Simulation summary

* clean Cu(111), reaction [C5H9O2]* + HfCp(NMe2)3 → NMe2* + [C5H9O2]Hf(C5H5)(NMe2)2* (HfCp(NMe2)3 = (cyclopentadienyl)tris(dimethylamido)hafnium) at a full inhibitor layer of pivalic acid (bound by tBuCOOH → C5H9O2* + ½ H2; 3.4 per nm²), in-plane cell area 1.48 nm², pressure of the gas 10 Pa: transition-state theory on rev-vdW-DF2//r²SCAN+rVV10 (remark: not checked against measurements; a higher saddle may lie on the way; a surface atom is drawn up, over an unknown barrier; an unconfirmed saddle; with estimated vibrations) log10(k/s⁻¹) from the adsorbed state at 250 °C -11.0
* bare Mo(110), reaction [C4H7O]* + Ru(tmm)(CO)3 → [C4H7O]Ru(tmm)(CO)2* + CO (Ru(tmm)(CO)3 = tricarbonyl(trimethylenemethane)ruthenium) at a full inhibitor layer of butanal (bound by butanal → C4H7O* + ½ H2; 5.9 per nm²), 1.54 nm² cell, gas at 10 Pa: transition-state theory on rev-vdW-DF2//r²SCAN+rVV10 (remark: not checked against measurements; a structure isn't fully relaxed; from a constrained structure, not a true saddle; with estimated vibrations) log10(k/s⁻¹) from the adsorbed state at 250 °C -36.8
* bare W(110), reaction SiMe2(C2H4CF3)(NMe2) → SiC6H13NF3* + CH3* (SiMe2(C2H4CF3)(NMe2) = (dimethylamino)dimethyl(3,3,3-trifluoropropyl)silane), 1.13 nm² cell, gas at 10 Pa: transition-state theory on rev-vdW-DF2//r²SCAN+rVV10 (remark: this method missed its lab check on sticking probabilities; with estimated vibrations) log10(k/s⁻¹) from the adsorbed state at 250 °C 4.9
* amorphous Si₃N₄ surface with 4.3 NH₂ nm⁻² and 4.3 NH nm⁻², reaction [C2H2N3]* + HfCl4 → Cl* + [C2H2N3]HfCl3 at a full inhibitor layer of 1,2,4-triazole (bound by triazole + NH2* → C2H2N3* + NH3; 3.4 per nm²), in-plane cell area 1.16 nm², pressure of the gas 10 Pa: transition-state theory on ωB97M-V//r²SCAN+rVV10 (remark: not checked against measurements; its edge-sharing tetrahedra may be unusually reactive; one patch of a glass that a learned potential made; the slab has a lower form; with estimated vibrations) log10(k/s⁻¹) from the adsorbed state at 250 °C -10.1
* non-crystalline Al₂O₃ with 7.2 surface OH groups per square nanometer, reaction MoF6 → MoF5* + F* at a full inhibitor layer of butylphosphonic acid (bound by BuPO3H2 + OH* → PC4H10O3* + H2O; 5.4 per nm²), in-plane cell area 1.11 nm², pressure of the gas 10 Pa: transition-state theory on optB88-vdW//r²SCAN+rVV10 (remark: not checked against measurements; from a constrained structure, not a true saddle; one patch of a glass that a learned potential made; the reference layer relaxed to a lower form; the slab has a lower form; with estimated vibrations) log10(k/s⁻¹) from the adsorbed state at 400 °C -34.6
* bare Ru(0001), reaction [C2H3O2]* + Ru(EtCp)2 → EtCp* + [C2H3O2]Ru(EtCp)* (Ru(EtCp)2 = bis(ethylcyclopentadienyl)ruthenium) at a full inhibitor layer of acetic acid (bound by AcOH → C2H3O2* + ½ H2; 7.6 per nm²), 1.57 nm² cell, gas at 10 Pa: transition-state theory on optB88-vdW//r²SCAN+rVV10 (remark: not checked against measurements; from a constrained structure, not a true saddle; its electronic state is in doubt; with estimated vibrations) log10(k/s⁻¹) from the adsorbed state at 250 °C -62.3
* pristine (100) surface of TiN, reaction Mo(MeCp)(CO)2(NO) → O* + C8H7MoNO2* (Mo(MeCp)(CO)2(NO) = dicarbonyl(methylcyclopentadienyl)(nitrosyl)molybdenum) at a full inhibitor layer of acetic acid (bound by AcOH → C2H3O2* + ½ H2; 5.6 per nm²), in-plane cell area 1.78 nm², pressure of the gas 10 Pa: transition-state theory on optB88-vdW//r²SCAN+rVV10 (remark: not checked against measurements; from a constrained structure, not a true saddle; the top may be a constrained point on the way into the layer; with estimated vibrations) log10(k/s⁻¹) from the adsorbed state at 250 °C -24.8
* non-crystalline HfO₂ with 6.7 surface OH groups per square nanometer, reaction O-H* + HfCpCl3 → O-Hf(C5H5)Cl2* + HCl (HfCpCl3 = trichloro(cyclopentadienyl)hafnium) at a full inhibitor layer of bis(dimethylamino)dimethylsilane (bound by SiMe2(NMe2)2 + H* → SiC4H12N* + C2H7N; 1.7 per nm²), less one molecule per cell,, in-plane cell area 1.19 nm², pressure of the gas 10 Pa: transition-state theory on rev-vdW-DF2//r²SCAN+rVV10 (remark: not checked against measurements; from a constrained structure, not a true saddle; one patch of a glass that a learned potential made; with estimated vibrations) log10(k/s⁻¹) from the adsorbed state at 250 °C 9.3
* clean Pt(111), reaction Hf(NEtMe)4 → Hf(NEtMe)3* + NEtMe* (Hf(NEtMe)4 = tetrakis(ethylmethylamido)hafnium), in-plane cell area 1.07 nm², pressure of the gas 10 Pa: transition-state theory on optB88-vdW//r²SCAN+rVV10 (remark: r2SCAN+rVV10 missed its lab check on sticking probabilities; crowded by its periodic images; its electronic state is in doubt; the saddle may be that of another motion) log10(k/s⁻¹) from the adsorbed state at 250 °C 8.1
* SiO₂(101) (α-cristobalite, 4.9 single SiOH/nm²), reaction aniline → NHPh* + H* (by N-H scission, opening one of the surface's Si-O bonds), in-plane cell area 1.63 nm², pressure of the gas 10 Pa: transition-state theory on optB88-vdW//r²SCAN+rVV10 (remark: r2SCAN+rVV10 missed its lab check on sticking probabilities; with estimated vibrations) log10(k/s⁻¹) from the adsorbed state at 250 °C -7.4
* non-crystalline TiO₂ with 4.1 surface OH groups per square nanometer, reaction [C5H7O2]* + HfCl4 → Cl* + [C5H7O2]HfCl3* at a full inhibitor layer of acetylacetone (enol) (bound by Hacac + OH* → C5H7O2* + H2O; 2.0 per nm²), in-plane cell area 1.46 nm², pressure of the gas 10 Pa: transition-state theory on ωB97M-V//r²SCAN+rVV10 (remark: not checked against measurements; a higher saddle may lie on the way; one patch of a glass that a learned potential made; with estimated vibrations) log10(k/s⁻¹) from the adsorbed state at 250 °C 0.7
* hydroxylated (1̄11) surface of monoclinic ZrO₂, with 4.5 bridging OH groups per nm², reaction Zr(NMe2)4 → Zr(NMe2)3* + NMe2* (Zr(NMe2)4 = tetrakis(dimethylamido)zirconium) at a full inhibitor layer of bis(dimethylamino)dimethylsilane (bound by SiMe2(NMe2)2 + H* → SiC4H12N* + C2H7N; 2.3 per nm²), in-plane cell area 1.33 nm², pressure of the gas 10 Pa: transition-state theory on HSE06-D3(BJ)//r²SCAN+rVV10 (remark: not checked against measurements; from a constrained structure, not a true saddle; the reference layer relaxed to a lower form; with estimated vibrations) log10(k/s⁻¹) from the adsorbed state at 250 °C -45.4
* clean Co(0001), reaction HfCl4 → HfCl3* + Cl* at a full inhibitor layer of ethanol (bound by EtOH → C2H5O* + ½ H2; 5.4 per nm²), less one molecule per cell,, in-plane cell area 1.47 nm², pressure of the gas 10 Pa: transition-state theory on optB88-vdW//r²SCAN+rVV10 (remark: not checked against measurements; from a constrained structure, not a true saddle; the inhibitors move aside, over an unknown barrier; the reference layer relaxed to a lower form; the top may be a constrained point on the way into the layer; with estimated vibrations) log10(k/s⁻¹) from the adsorbed state at 250 °C 8.6
* wurtzite CoO(0001) with 5.7 bridging OH per nm² (a model of native cobalt oxide), reaction RuCp2 → Ru(C5H5)* + C5H5* (RuCp2 = bis(cyclopentadienyl)ruthenium), in-plane cell area 1.40 nm², pressure of the gas 10 Pa: transition-state theory on rev-vdW-DF2//r²SCAN+rVV10 (remark: this method missed its lab check on sticking probabilities; a lower path may exist; the saddle covers only part of the step; this method nearly closes the oxide's gap; with estimated vibrations) log10(k/s⁻¹) from the adsorbed state at 250 °C -8.1
* 2×1-reconstructed Si(100) with both atoms of each dimer terminated by one H apiece, reaction Si-H* + Hf(NMe2)4 → Si-Hf(NMe2)3* + HNMe2 (Hf(NMe2)4 = tetrakis(dimethylamido)hafnium) at a full inhibitor layer of butylphosphonic acid (bound by BuPO3H2 + H* → PC4H10O3* + H2; 5.1 per nm²), in-plane cell area 1.18 nm², pressure of the gas 10 Pa: transition-state theory on optB88-vdW//r²SCAN+rVV10 (remark: not checked against measurements; a surface atom is drawn up, over an unknown barrier; from a constrained structure, not a true saddle; its electronic state is in doubt; other bonds change too; with estimated vibrations) log10(k/s⁻¹) from the adsorbed state at 250 °C -50.0